DFT results

compound, symmetry, method, lowest direct bandgap relative to the fundamental bandgap (one-shot GW with spin-orbit interaction) [eV]
Ba3ZnO4, R-3c, G0W0@r²SCAN (with r²SCAN's spin-orbit coupling added), 0.04
strontium zincate, Pnma, G0W0@r²SCAN (with r²SCAN's spin-orbit coupling added), 0.00